Relaxed structures from a DFT study of the reaction Si(SiH3)4(g) → Si(SiH3)3* + SiH3* (dissociative adsorption) at the two atoms of one dimer (bare Si and bare Si) on otherwise H-covered Si(001)-2×1

They can include metastable forms, forms that only their symmetry keeps from distorting, and reference structures, such as a clean host or a free molecule. Many lattices were held, and may come from another functional. Learned potentials proposed many of the starting structures, and made any amorphous part.

A slab (58 H and 117 Si atoms), relaxed in r2SCAN+rVV10 with the first 64 atoms held:
175
Lattice="15.3748 0 0 0 15.3748 0 0 0 30" pbc="T T F"
H 1.922 0.789 6
H 5.766 0.789 6
H 9.609 0.789 6
H 13.453 0.789 6
H 1.922 3.055 6
H 5.766 3.055 6
H 9.609 3.055 6
H 13.453 3.055 6
H 1.922 4.633 6
H 5.766 4.633 6
H 9.609 4.633 6
H 13.453 4.633 6
H 1.922 6.899 6
H 5.766 6.899 6
H 9.609 6.899 6
H 13.453 6.899 6
H 1.922 8.476 6
H 5.766 8.476 6
H 9.609 8.476 6
H 13.453 8.476 6
H 1.922 10.742 6
H 5.766 10.742 6
H 9.609 10.742 6
H 13.453 10.742 6
H 1.922 12.32 6
H 5.766 12.32 6
H 9.609 12.32 6
H 13.453 12.32 6
H 1.922 14.586 6
H 5.766 14.586 6
H 9.609 14.586 6
H 13.453 14.586 6
Si 1.922 1.922 6.968
Si 5.766 1.922 6.968
Si 9.609 1.922 6.968
Si 13.453 1.922 6.968
Si 1.922 5.766 6.968
Si 5.766 5.766 6.968
Si 9.609 5.766 6.968
Si 13.453 5.766 6.968
Si 1.922 9.609 6.968
Si 5.766 9.609 6.968
Si 9.609 9.609 6.968
Si 13.453 9.609 6.968
Si 1.922 13.453 6.968
Si 5.766 13.453 6.968
Si 9.609 13.453 6.968
Si 13.453 13.453 6.968
Si 0 1.922 8.327
Si 3.844 1.922 8.327
Si 7.687 1.922 8.327
Si 11.531 1.922 8.327
Si 0 5.766 8.327
Si 3.844 5.766 8.327
Si 7.687 5.766 8.327
Si 11.531 5.766 8.327
Si 0 9.609 8.327
Si 3.844 9.609 8.327
Si 7.687 9.609 8.327
Si 11.531 9.609 8.327
Si 0 13.453 8.327
Si 3.844 13.453 8.327
Si 7.687 13.453 8.327
Si 11.531 13.453 8.327
Si 3.879 0 9.681
Si 7.657 0 9.681
Si 11.565 0 9.681
Si 15.343 0 9.681
Si 3.873 3.844 9.681
Si 7.649 3.842 9.676
Si 11.565 3.844 9.681
Si 15.337 3.845 9.685
Si 3.874 7.687 9.684
Si 7.663 7.687 9.686
Si 11.569 7.687 9.687
Si 15.339 7.687 9.685
Si 3.873 11.531 9.681
Si 7.649 11.533 9.676
Si 11.565 11.531 9.681
Si 15.337 11.53 9.685
Si 9.602 3.835 10.94
Si 9.603 11.541 10.94
Si 1.925 0 10.95
Si 9.611 0 10.953
Si 1.919 3.845 10.954
Si 1.92 7.687 10.958
Si 9.618 7.688 10.966
Si 1.919 11.53 10.954
Si 5.769 0 11.121
Si 13.455 0 11.12
Si 5.763 3.839 11.118
Si 13.449 3.85 11.131
Si 5.77 7.687 11.118
Si 13.456 7.688 11.136
Si 5.763 11.535 11.118
Si 13.449 11.524 11.131
Si 1.925 1.921 12.264
Si 9.613 1.922 12.263
Si 1.918 5.764 12.272
Si 9.641 5.751 12.268
Si 1.918 9.61 12.272
Si 9.641 9.625 12.267
Si 1.925 13.454 12.264
Si 9.613 13.453 12.263
Si 5.768 1.921 12.523
Si 13.455 1.921 12.52
Si 5.757 5.764 12.515
Si 13.445 5.768 12.546
Si 5.757 9.61 12.514
Si 13.445 9.607 12.546
Si 5.768 13.454 12.523
Si 13.455 13.453 12.52
Si 0.113 1.921 13.756
Si 3.736 1.92 13.758
Si 7.802 1.92 13.758
Si 11.425 1.923 13.757
Si 7.787 5.716 13.754
Si 0.109 5.764 13.772
Si 3.733 5.763 13.762
Si 11.417 5.806 13.8
Si 0.109 9.612 13.773
Si 3.733 9.612 13.762
Si 11.416 9.569 13.799
Si 7.787 9.658 13.753
Si 0.113 13.456 13.754
Si 3.736 13.455 13.758
Si 7.802 13.454 13.757
Si 11.425 13.451 13.757
Si 8.748 7.687 14.528
Si 0.718 0 14.976
Si 3.126 0 14.977
Si 8.411 0 14.976
Si 10.818 0 14.973
Si 0.723 3.837 14.979
Si 3.129 3.839 14.978
Si 8.436 3.824 14.99
Si 10.837 3.848 14.979
Si 0.729 7.688 14.98
Si 3.134 7.688 14.979
Si 0.725 11.54 14.977
Si 3.13 11.536 14.977
Si 10.836 11.527 14.979
Si 8.435 11.55 14.99
Si 10.957 7.688 15.173
H 13.474 5.724 16.316
H 13.484 9.678 16.273
H 0.183 -0.001 16.369
H 3.661 0 16.371
H 7.875 -0.001 16.369
H 11.351 0 16.367
H 0.202 3.809 16.376
H 3.665 3.84 16.371
H 7.884 3.845 16.376
H 11.336 3.812 16.384
H 0.216 7.685 16.381
H 3.671 7.688 16.371
H 3.666 11.536 16.37
H 7.882 11.529 16.375
H 0.205 11.572 16.375
H 11.334 11.563 16.384
Si 13.536 5.8 17.801
Si 13.566 9.626 17.757
H 9.605 6.54 18.128
H 9.634 8.964 18.076
H 15 9.611 18.147
H 14.966 5.789 18.208
H 12.948 10.86 18.31
H 12.883 4.591 18.366
Si 12.548 7.731 18.66
Si 10.203 7.758 18.732
H 9.803 7.794 20.167
Si 13.206 7.759 20.908
H 14.688 7.758 21.02
H 12.677 6.564 21.616
H 12.68 8.973 21.585

A slab (58 H and 117 Si atoms), relaxed in r2SCAN+rVV10 with the first 64 atoms held:
175
Lattice="15.3748 0 0 0 15.3748 0 0 0 30" pbc="T T F"
H 1.922 0.789 6
H 5.766 0.789 6
H 9.609 0.789 6
H 13.453 0.789 6
H 1.922 3.055 6
H 5.766 3.055 6
H 9.609 3.055 6
H 13.453 3.055 6
H 1.922 4.633 6
H 5.766 4.633 6
H 9.609 4.633 6
H 13.453 4.633 6
H 1.922 6.899 6
H 5.766 6.899 6
H 9.609 6.899 6
H 13.453 6.899 6
H 1.922 8.476 6
H 5.766 8.476 6
H 9.609 8.476 6
H 13.453 8.476 6
H 1.922 10.742 6
H 5.766 10.742 6
H 9.609 10.742 6
H 13.453 10.742 6
H 1.922 12.32 6
H 5.766 12.32 6
H 9.609 12.32 6
H 13.453 12.32 6
H 1.922 14.586 6
H 5.766 14.586 6
H 9.609 14.586 6
H 13.453 14.586 6
Si 1.922 1.922 6.968
Si 5.766 1.922 6.968
Si 9.609 1.922 6.968
Si 13.453 1.922 6.968
Si 1.922 5.766 6.968
Si 5.766 5.766 6.968
Si 9.609 5.766 6.968
Si 13.453 5.766 6.968
Si 1.922 9.609 6.968
Si 5.766 9.609 6.968
Si 9.609 9.609 6.968
Si 13.453 9.609 6.968
Si 1.922 13.453 6.968
Si 5.766 13.453 6.968
Si 9.609 13.453 6.968
Si 13.453 13.453 6.968
Si 0 1.922 8.327
Si 3.844 1.922 8.327
Si 7.687 1.922 8.327
Si 11.531 1.922 8.327
Si 0 5.766 8.327
Si 3.844 5.766 8.327
Si 7.687 5.766 8.327
Si 11.531 5.766 8.327
Si 0 9.609 8.327
Si 3.844 9.609 8.327
Si 7.687 9.609 8.327
Si 11.531 9.609 8.327
Si 0 13.453 8.327
Si 3.844 13.453 8.327
Si 7.687 13.453 8.327
Si 11.531 13.453 8.327
Si 3.875 0 9.677
Si 7.656 0 9.678
Si 11.566 0 9.682
Si 15.34 0 9.682
Si 3.877 3.844 9.681
Si 7.657 3.845 9.683
Si 11.565 3.844 9.682
Si 15.34 3.845 9.685
Si 3.872 7.687 9.682
Si 7.656 7.687 9.68
Si 11.567 7.687 9.685
Si 15.339 7.687 9.686
Si 3.876 11.53 9.681
Si 7.657 11.53 9.683
Si 11.565 11.531 9.682
Si 15.34 11.53 9.684
Si 1.922 0 10.95
Si 9.61 0 10.948
Si 1.922 3.844 10.952
Si 9.614 3.847 10.956
Si 1.919 7.687 10.958
Si 9.61 7.687 10.952
Si 1.922 11.53 10.953
Si 9.613 11.528 10.955
Si 5.765 0.001 11.11
Si 13.453 0 11.127
Si 5.766 3.846 11.12
Si 13.45 3.847 11.128
Si 5.764 7.687 11.114
Si 13.452 7.688 11.136
Si 5.766 11.529 11.119
Si 13.45 11.528 11.128
Si 1.924 1.921 12.263
Si 9.61 1.921 12.262
Si 1.921 5.763 12.27
Si 9.616 5.772 12.271
Si 1.921 9.611 12.27
Si 9.615 9.604 12.269
Si 1.924 13.454 12.263
Si 9.61 13.454 12.262
Si 5.766 1.918 12.509
Si 13.453 1.924 12.528
Si 5.764 5.771 12.517
Si 13.446 5.765 12.541
Si 5.764 9.603 12.516
Si 13.446 9.611 12.541
Si 5.765 13.457 12.508
Si 13.453 13.451 12.528
Si 3.741 1.917 13.75
Si 7.792 1.918 13.746
Si 7.797 5.772 13.748
Si 7.797 9.604 13.747
Si 3.741 13.458 13.749
Si 7.791 13.457 13.746
Si 0.116 1.921 13.76
Si 11.417 1.921 13.76
Si 0.11 5.755 13.768
Si 3.739 5.768 13.758
Si 11.411 5.779 13.787
Si 0.11 9.62 13.769
Si 3.739 9.606 13.758
Si 11.409 9.598 13.783
Si 0.116 13.454 13.76
Si 11.417 13.455 13.76
Si 0.725 0 14.977
Si 3.132 0 14.973
Si 8.397 0 14.971
Si 10.804 0 14.979
Si 0.746 3.834 14.98
Si 3.147 3.839 14.968
Si 8.383 3.842 14.963
Si 10.784 3.84 14.971
Si 0.715 7.687 14.964
Si 3.115 7.687 14.975
Si 8.387 7.688 14.995
Si 0.748 11.541 14.98
Si 3.149 11.536 14.967
Si 8.382 11.534 14.962
Si 10.783 11.536 14.97
Si 10.806 7.691 15.059
H 13.625 5.304 16.126
H 13.626 10.093 16.084
H 0.193 -0.001 16.372
H 3.669 0 16.366
H 7.857 -0.001 16.363
H 11.335 0 16.374
H 0.251 3.805 16.386
H 3.684 3.838 16.361
H 7.849 3.833 16.357
H 11.277 3.817 16.378
H 0.191 7.684 16.362
H 3.613 7.688 16.38
H 3.685 11.538 16.36
H 7.848 11.54 16.356
H 0.256 11.571 16.387
H 11.274 11.557 16.377
H 5.874 7.709 16.886
Si 7.346 7.682 17.083
Si 11.846 7.707 17.188
Si 13.263 9.56 17.422
Si 13.243 5.844 17.456
H 7.697 6.457 17.846
H 7.736 8.875 17.876
H 14.503 9.165 18.135
H 12.572 4.766 18.226
H 14.475 6.237 18.188
H 12.611 10.645 18.199
Si 10.65 7.752 19.195
H 9.784 6.565 19.386
H 9.848 8.988 19.361
H 11.703 7.734 20.246

A slab (58 H and 117 Si atoms), relaxed in r2SCAN+rVV10 with the first 64 atoms held:
175
Lattice="15.3748 0 0 0 15.3748 0 0 0 30" pbc="T T F"
H 1.922 0.789 6
H 5.766 0.789 6
H 9.609 0.789 6
H 13.453 0.789 6
H 1.922 3.055 6
H 5.766 3.055 6
H 9.609 3.055 6
H 13.453 3.055 6
H 1.922 4.633 6
H 5.766 4.633 6
H 9.609 4.633 6
H 13.453 4.633 6
H 1.922 6.899 6
H 5.766 6.899 6
H 9.609 6.899 6
H 13.453 6.899 6
H 1.922 8.476 6
H 5.766 8.476 6
H 9.609 8.476 6
H 13.453 8.476 6
H 1.922 10.742 6
H 5.766 10.742 6
H 9.609 10.742 6
H 13.453 10.742 6
H 1.922 12.32 6
H 5.766 12.32 6
H 9.609 12.32 6
H 13.453 12.32 6
H 1.922 14.586 6
H 5.766 14.586 6
H 9.609 14.586 6
H 13.453 14.586 6
Si 1.922 1.922 6.968
Si 5.766 1.922 6.968
Si 9.609 1.922 6.968
Si 13.453 1.922 6.968
Si 1.922 5.766 6.968
Si 5.766 5.766 6.968
Si 9.609 5.766 6.968
Si 13.453 5.766 6.968
Si 1.922 9.609 6.968
Si 5.766 9.609 6.968
Si 9.609 9.609 6.968
Si 13.453 9.609 6.968
Si 1.922 13.453 6.968
Si 5.766 13.453 6.968
Si 9.609 13.453 6.968
Si 13.453 13.453 6.968
Si 0 1.922 8.327
Si 3.844 1.922 8.327
Si 7.687 1.922 8.327
Si 11.531 1.922 8.327
Si 0 5.766 8.327
Si 3.844 5.766 8.327
Si 7.687 5.766 8.327
Si 11.531 5.766 8.327
Si 0 9.609 8.327
Si 3.844 9.609 8.327
Si 7.687 9.609 8.327
Si 11.531 9.609 8.327
Si 0 13.453 8.327
Si 3.844 13.453 8.327
Si 7.687 13.453 8.327
Si 11.531 13.453 8.327
Si 3.875 0 9.68
Si 7.653 0 9.681
Si 11.562 0 9.68
Si 15.34 -0.001 9.681
Si 3.882 3.846 9.685
Si 7.654 3.845 9.683
Si 11.569 3.842 9.676
Si 15.346 3.844 9.682
Si 3.879 7.687 9.686
Si 7.649 7.687 9.688
Si 11.554 7.687 9.688
Si 15.344 7.687 9.683
Si 3.88 11.529 9.684
Si 7.652 11.531 9.681
Si 11.569 11.533 9.675
Si 15.345 11.531 9.681
Si 9.616 3.838 10.943
Si 9.615 11.54 10.939
Si 1.92 15.371 10.95
Si 9.608 0.002 10.95
Si 1.925 3.845 10.955
Si 1.923 7.686 10.958
Si 9.6 7.688 10.97
Si 1.924 11.53 10.953
Si 5.762 0.001 11.118
Si 13.455 3.839 11.117
Si 5.769 3.852 11.133
Si 5.762 7.686 11.137
Si 13.448 7.687 11.117
Si 5.768 11.525 11.13
Si 13.455 11.535 11.117
Si 13.449 15.373 11.119
Si 1.917 1.918 12.261
Si 9.604 1.923 12.262
Si 1.927 5.764 12.275
Si 9.577 5.753 12.275
Si 1.923 9.609 12.269
Si 9.575 9.626 12.268
Si 1.921 13.451 12.266
Si 9.608 13.455 12.258
Si 5.762 1.922 12.519
Si 13.448 1.919 12.52
Si 13.461 5.765 12.514
Si 5.773 9.607 12.542
Si 13.461 9.611 12.513
Si 5.761 13.455 12.518
Si 13.451 13.452 12.523
Si 5.773 5.768 12.552
Si 7.794 13.456 13.746
Si 0.104 1.917 13.753
Si 3.728 1.917 13.752
Si 7.792 1.925 13.755
Si 11.416 1.919 13.755
Si 11.436 5.716 13.76
Si 0.108 5.764 13.761
Si 3.733 5.764 13.781
Si 7.802 5.809 13.808
Si 0.11 9.611 13.762
Si 3.733 9.61 13.765
Si 7.799 9.573 13.798
Si 11.433 9.661 13.752
Si 0.108 13.452 13.758
Si 3.732 13.452 13.761
Si 11.416 13.455 13.757
Si 10.48 7.69 14.528
Si 0.714 -0.001 14.975
Si 3.121 0 14.976
Si 8.397 0.001 14.969
Si 10.804 0 14.975
Si 0.704 3.836 14.973
Si 3.108 3.829 14.973
Si 8.385 3.846 14.982
Si 10.787 3.821 14.993
Si 0.709 7.688 14.98
Si 3.114 7.694 14.984
Si 0.716 11.533 14.979
Si 3.124 11.532 14.981
Si 8.376 11.535 14.971
Si 10.779 11.552 14.989
Si 8.269 7.697 15.173
H 5.674 5.581 16.193
H 0.178 0 16.369
H 3.655 0.005 16.37
H 11.34 0.001 16.369
H 0.171 3.834 16.367
H 3.616 3.782 16.374
H 7.884 3.798 16.386
H 11.345 3.831 16.375
H 0.17 7.688 16.372
H 3.629 7.718 16.384
H 0.178 11.533 16.371
H 3.655 11.536 16.377
H 11.33 11.533 16.375
H 7.867 11.586 16.371
H 7.862 15.371 16.363
H 5.901 9.409 16.578
H 9.55 5.76 17.509
Si 5.569 5.529 17.677
Si 6.193 9.293 18.032
H 5.95 4.168 18.133
H 4.153 5.768 18.057
H 9.951 8.014 18.294
H 7.239 10.284 18.391
Si 9.197 6.76 18.549
Si 6.893 7.161 18.685
H 4.949 9.633 18.776
H 9.643 6.215 19.863
Si 6.395 7.033 20.972
H 4.943 7.243 21.21
H 6.776 5.7 21.507
H 7.151 8.07 21.721

A slab (58 H and 117 Si atoms), relaxed in r2SCAN+rVV10 with the first 64 atoms held:
175
Lattice="15.3748 0 0 0 15.3748 0 0 0 30" pbc="T T F"
H 1.922 0.789 6
H 5.766 0.789 6
H 9.609 0.789 6
H 13.453 0.789 6
H 1.922 3.055 6
H 5.766 3.055 6
H 9.609 3.055 6
H 13.453 3.055 6
H 1.922 4.633 6
H 5.766 4.633 6
H 9.609 4.633 6
H 13.453 4.633 6
H 1.922 6.899 6
H 5.766 6.899 6
H 9.609 6.899 6
H 13.453 6.899 6
H 1.922 8.476 6
H 5.766 8.476 6
H 9.609 8.476 6
H 13.453 8.476 6
H 1.922 10.742 6
H 5.766 10.742 6
H 9.609 10.742 6
H 13.453 10.742 6
H 1.922 12.32 6
H 5.766 12.32 6
H 9.609 12.32 6
H 13.453 12.32 6
H 1.922 14.586 6
H 5.766 14.586 6
H 9.609 14.586 6
H 13.453 14.586 6
Si 1.922 1.922 6.968
Si 5.766 1.922 6.968
Si 9.609 1.922 6.968
Si 13.453 1.922 6.968
Si 1.922 5.766 6.968
Si 5.766 5.766 6.968
Si 9.609 5.766 6.968
Si 13.453 5.766 6.968
Si 1.922 9.609 6.968
Si 5.766 9.609 6.968
Si 9.609 9.609 6.968
Si 13.453 9.609 6.968
Si 1.922 13.453 6.968
Si 5.766 13.453 6.968
Si 9.609 13.453 6.968
Si 13.453 13.453 6.968
Si 0 1.922 8.327
Si 3.844 1.922 8.327
Si 7.687 1.922 8.327
Si 11.531 1.922 8.327
Si 0 5.766 8.327
Si 3.844 5.766 8.327
Si 7.687 5.766 8.327
Si 11.531 5.766 8.327
Si 0 9.609 8.327
Si 3.844 9.609 8.327
Si 7.687 9.609 8.327
Si 11.531 9.609 8.327
Si 0 13.453 8.327
Si 3.844 13.453 8.327
Si 7.687 13.453 8.327
Si 11.531 13.453 8.327
Si 3.874 0 9.68
Si 7.651 0 9.681
Si 11.561 0 9.681
Si 15.34 0.001 9.682
Si 3.88 3.845 9.684
Si 7.653 3.843 9.681
Si 11.568 3.841 9.676
Si 15.344 3.843 9.681
Si 3.879 7.688 9.685
Si 7.65 7.688 9.688
Si 11.554 7.687 9.688
Si 15.343 7.688 9.683
Si 3.882 11.529 9.685
Si 7.654 11.531 9.682
Si 11.569 11.533 9.676
Si 15.346 11.53 9.682
Si 9.615 3.835 10.94
Si 9.616 11.537 10.941
Si 1.92 0.001 10.952
Si 9.606 0 10.951
Si 1.923 3.843 10.952
Si 1.923 7.688 10.956
Si 9.601 7.687 10.971
Si 1.926 11.528 10.955
Si 13.449 0.003 11.12
Si 5.768 3.849 11.129
Si 13.454 3.84 11.118
Si 5.763 7.69 11.137
Si 13.447 7.686 11.119
Si 5.769 11.523 11.134
Si 13.455 11.534 11.118
Si 5.761 15.372 11.12
Si 1.92 1.922 12.267
Si 9.606 1.921 12.261
Si 9.577 5.748 12.271
Si 1.92 5.763 12.266
Si 1.928 9.608 12.273
Si 9.582 9.624 12.274
Si 1.919 13.453 12.264
Si 9.602 13.453 12.261
Si 5.76 1.92 12.519
Si 13.449 1.924 12.526
Si 5.773 5.768 12.54
Si 13.459 5.763 12.516
Si 13.462 9.608 12.515
Si 5.763 13.451 12.523
Si 13.451 13.456 12.518
Si 5.776 9.607 12.551
Si 7.791 1.92 13.749
Si 11.417 13.46 13.747
Si 0.107 1.922 13.759
Si 3.731 1.921 13.762
Si 11.413 1.922 13.761
Si 11.43 5.715 13.758
Si 0.109 5.763 13.762
Si 3.731 5.763 13.759
Si 7.798 5.805 13.799
Si 0.111 9.608 13.76
Si 3.735 9.607 13.779
Si 7.807 9.567 13.806
Si 11.437 9.659 13.761
Si 7.793 13.449 13.761
Si 0.105 13.455 13.755
Si 3.729 13.454 13.758
Si 10.477 7.688 14.538
Si 0.713 -0.001 14.976
Si 3.12 -0.001 14.978
Si 8.397 0 14.972
Si 10.804 0 14.974
Si 0.716 3.841 14.98
Si 3.124 3.844 14.98
Si 8.368 3.842 14.978
Si 10.772 3.825 14.996
Si 0.712 7.685 14.979
Si 3.118 7.677 14.982
Si 0.707 11.534 14.973
Si 3.111 11.537 14.977
Si 8.394 11.527 14.983
Si 10.797 11.561 14.987
Si 8.267 7.684 15.177
H 5.76 9.72 16.211
H 7.865 0.004 16.366
H 0.179 3.842 16.373
H 3.657 3.845 16.374
H 7.846 3.791 16.374
H 11.325 3.844 16.381
H 0.173 7.685 16.371
H 3.64 7.65 16.378
H 0.172 11.535 16.367
H 3.616 11.567 16.38
H 7.902 11.565 16.392
H 11.365 11.567 16.365
H 0.176 15.372 16.369
H 3.653 15.372 16.372
H 11.341 15.369 16.367
H 10.058 9.466 17.331
H 6.302 6.056 17.353
Si 5.685 9.905 17.686
H 5.815 11.353 17.992
H 8.616 5.896 18.055
H 4.345 9.452 18.141
Si 7.272 6.406 18.423
Si 9.446 9.654 18.672
Si 7.32 8.711 18.844
H 9.373 11.111 18.955
H 6.845 5.707 19.668
H 10.339 9.022 19.679
Si 6.73 8.975 21.096
H 5.404 8.355 21.349
H 6.654 10.414 21.457
H 7.732 8.321 21.977
